{"compound": "lithium niobate-type ZnGeO3", "method": "DFT-HSE06", "volume [Å³ per atom]": 9.5}
{"compound": "Zr2InZn", "space_group": "No. 123", "method": "BLYP", "density of states within about 0.2 eV of the Fermi energy [states/eV per atom]": 0.982, "⟨v_F⟩ [10⁵ m/s]": 2.586}
{"compound": "RuIn3", "space_group": "No. 136", "system": "+2.4% biaxial (110) strain at constant perpendicular cell length", "method": "DFT-r2SCAN", "strain-induced change in total energy [meV/atom]": 16.46, "mean in-plane stress (negative in compression) [GPa]": 4.601}
{"compound": "Sr2AlVO6", "space_group": "No. 225", "method": "DFT-PBEsol", "remark": "without LO-TO splitting", "maximum zone-center phonon frequency (no LO-TO splitting) [1/cm]": 808}
{"compound": "Zr2AlC", "space_group": "R3m", "method": "DFT-r2SCAN", "lattice parameter along the a axis [Å]": 3.307, "unit cell dimension c [Å]": 22.04, "mass density [g cm⁻³]": 5.286, "average nearest-neighbour interatomic distance [Å]": 2.483, "mean interatomic distance between zirconium and its 3 nearest neighbouring atoms [Å]": 2.291, "experimental value": "Zr2AlC (P63/mmc): density 5.3 g/cm³ (theoretical density from lattice parameters)"}
{"compound": "IrZnCuGa", "space_group": "No. 216", "method": "DFT-r2SCAN", "calculated energy gap [eV]": 0.00}
{"compound": "Rb2KInIBr3", "space_group": "Pm", "method": "DFT-r2SCAN", "remark": "doubtful", "reciprocal of the direction-averaged inverse hole effective mass [m_0]": 2.026}
{"compound": "KScPo2", "space_group": "P63/mmc", "method": "DFT-PBEsol", "m_e* [m_0]": 0.60}
{"compound": "ordered Cd0.2Hg0.6Zn0.2Te", "space_group": "No. 160", "method": "PET-OMat-S (machine-learned potential)", "lowest zone-center optical phonon frequency (negative if imaginary) [1/cm]": 18.64, "lattice thermal conductivity (κ_xx + κ_yy + κ_zz)/3 at room temperature [W m⁻¹ K⁻¹]": 1.184, "κ_L (⊥ c, 300 K) [W m⁻¹ K⁻¹]": 1.284, "isotopically pure lattice thermal conductivity κ_pure at room temperature, averaged over x, y and z [W m⁻¹ K⁻¹]": 1.189}
{"compound": "Be3Hg2ZnS6", "space_group": "No. 156", "method": "r²SCAN+SOC", "formation energy from the elements [eV atom⁻¹]": -0.75}
{"compound": "V2RuNiSn2", "space_group": "I-42d", "system": "on the lattice of Ta2RuNiSn2", "method": "MACE-MPA-0 (machine-learned potential)", "remark": "without LO-TO splitting", "maximum zone-center phonon frequency (no LO-TO splitting) [1/cm]": 230}
{"compound": "Zn3Sc2Os", "space_group": "No. 123", "method": "vdW-DF3-opt1", "formation energy from the elements [eV atom⁻¹]": -0.33}